Computed values

LDA predicts that Sr3Hf3HO8 (P1) (close pair) (remark: doubtful: it includes the strain energy of another functional's geometry) has a defect–defect interaction energy (negative if attractive) of -0.760 eV.

HSE06 gives a (11-20) slab of magnesium nickel phosphide (MgNi4P2) (R-3m) (7.5 Å thick film) a calculated VBM–CBM gap of 0.0 eV.

PBEsol gives Ta2RuSi2 (C2/m) a bulk modulus B of 235 GPa.

HSE06 gives Sc2Co3Pt (P63/mmc) a N(E) within ~0.4 eV of E_F of 0.406 states/eV per atom, a spin polarization near the Fermi level of -17.64 % and a maximum atom-resolved spin moment of 1.862 μ_B.

LDA gives the (100) surface of Cs2GeI4 (I4/mmm) (14.5 Å film) an E_vac − E_CBM of 3.8 eV.

r2SCAN+SOC gives a (010) slab of RuRh2Pt6 intermetallic (C2/m) (7.7 Å thick film) a workfunction of 5.5 eV.

HSE06 gives magnesium vanadium oxide (Mg3V2O8) (R-3m) a cell parameter a of 5.997 Å, a c lattice constant of 13.70 Å, a mass per unit volume of 3.534 g cm⁻³, a mean nearest-neighbour (NN) spacing of 1.782 Å and a shortest interatomic distance of 1.683 Å. As measured, Mg3V2O8 (orthorhombic, Cmce) has a density of 3.473 g/cm³ (calculated from X-ray cell).

PBEsol gives a thin (110)-oriented layer of MgYPdAu intermetallic (~12 Å thick, outermost Au replaced by Zn) a mean nearest-neighbour (NN) spacing of 2.806 Å, a thickness excluding van der Waals radii of 9.789 Å and a nearest-neighbor distance between a substituted site and the rest of the film of 2.851 Å.

rev-vdW-DF2 gives Si substituting for B (Si_B) (next to 2 N) in B5N2P2As (I-4m2) (1 of 25 replaced) (remark: doubtful: it includes the strain energy of another functional's geometry) an energy of substitution of 1.5 eV.

r2SCAN+rVV10 predicts that a (11-20) slab of lanthanum lutetium scandium oxide (La2LuScO6) (P3m1) (5.6 Å thick film) has an E_vac − E_VBM of 4.1 eV.

HSE06 predicts that Mn6SiGeC2 (I-42m) (remark: doubtful) has a net spin moment of 2.4 μB per atom.

MACE-MPA-0+D3(BJ) (machine-learned potential) predicts that a 2D slab of HRhS2 (Pmn2_1) (layer count 1) has an E_f of -0.4 eV per atom.

r²SCAN predicts that a neutral Te vacancy (site 4 of 5) in Mo3VS3Te5 (P1) (24-atom cell, from the pure elements) (remark: doubtful: it includes the strain energy of another functional's geometry) has a ΔE_f of 1.7 eV.

HSE06 gives RhNi5Cu6 (P2/m) (remark: doubtful: it includes the strain energy of another functional's geometry) an E_f of 0.0 eV per atom.

HSE06 gives a (100) slab of potassium copper oxide (KCuO2) (Cmcm) (11.2 Å thick film) a mean nearest-neighbour (NN) spacing of 2.010 Å, a vertical distance between the film's topmost and bottommost nuclei of 8.880 Å and a shortest interatomic distance of 1.806 Å.

PBEsol gives Sc4SbS4 (C2/m) an E_f of -1.7 eV per atom.

PBEsol predicts that lithium gallium sulfide (LiGaS2) (I-42d) has a mass per unit volume of 2.909 g cm⁻³ and a cell parameter a of 5.591 Å. In the lab, LiGaS2 (Pna21) shows a density of 2.94 g/cm³ (calculated X-ray density).

PBEsol predicts that a (100) slab of potassium sodium scandium fluoride (K2NaScF6) (I4/m) (8.9 Å thick film) has a specific surface energy of 0.6 J/m2.

PBEsol predicts that Zr substituting for Fe (Zr_Fe) in R-phase FeBiO3 (1 of 8 replaced) has an energy of substitution of -5.1 eV.

LDA gives a (110) slab of Nb3In intermetallic (P4/mmm) (7.2 Å thick film) a N(E) within ~0.2 eV of E_F of 1.106 states/eV per atom.

r2SCAN+D3(BJ)-ATM predicts that a neutral Zr monovacancy (V_Zr) (site 1 of 3) in zirconium nitride (Zr5N2) (P-1) (N-rich environment, 28 atoms per supercell) has a ΔE_f of 2.3 eV.

r²SCAN gives cesium barium cadmium sulfide (Cs2BaCd2S4) (C2/m) an average electron effective mass of 0.32 mₑ.

PBEsol gives the (110) surface of Ti2WNi (P4/mmm) (8.8 Å film) a N(E) within ~0.2 eV of E_F of 1.241 states/eV per atom.

SevenNet-0 (machine-learned potential) gives a neutral Sn antisite on the Pd site (Sn_Pd) (next to 1 In, 4 Mn and 3 Sn) in Mn2Pd4InSn intermetallic (R-3m) (32-atom cell, μ_i = μ_i(pure element)) a ΔE_f of 1.4 eV.

PBEsol predicts that Co substituting for Fe (Co_Fe) in lithium iron aluminum oxide (LiFeAl2O6) (C2/m) (1 of 5 replaced) (remark: not the ground state) has a net μ_spin per cell of 14 μ_B and a maximum atom-resolved spin moment of 2.308 μ_B.

PBEsol predicts that Si substituting for Sb (site 2 of 4) in Fe3ZnSb8 (P2/m) (1 in 16) has a cell parameter a of 5.748 Å, a b-axis length of 3.251 Å, a c lattice constant of 12.98 Å, a mean dopant-site bond length (CN = 3) of 2.375 Å and a ΔV_atom/V_atom of -2.002 %.

WC gives BaLaPd2Sb2 (P-3m1) (remark: doubtful: it includes the strain energy of another functional's geometry) an E_f of -1.0 eV per atom.

PBEsol predicts that Co substituting for Cr in CrRh2Sn (P4/mmm) (1 in 8) has a N(E) within ~0.4 eV of E_F of 0.864 states/eV per atom, a spin polarization near the Fermi level of 32.18 %, a net μ_spin per cell of 25.9 μ_B and a maximum atom-resolved spin moment of 3.138 μ_B.

rev-vdW-DF2 predicts that Br4ICl3 (Imm2) has an E_f of -0.4 eV per atom.

WC gives strontium calcium ruthenium hydride (SrCaRuH6) (F-43m) (remark: doubtful) a hole eff. mass (directional harmonic avg.) of 9.107 mₑ.

mBEEF predicts that neutral H in an interstitial position (H_i) in GeSi11 (R3) (48-atom supercell) (remark: doubtful: the moment doesn't fit the electron count, so bands are partly filled on this k-mesh) has a net μ_spin per cell of 0.750 μ_B and a maximum atom-resolved spin moment of 0.083 μ_B.

r²SCAN predicts that a sheet of ScSb3Se4Te2 has a cell parameter a of 4.065 Å, a b-axis length of 7.158 Å, a mean nearest-neighbour (NN) spacing of 2.786 Å, a thickness excluding van der Waals radii of 6.875 Å and an avg. distance from Sc to its 6 NNs of 2.777 Å.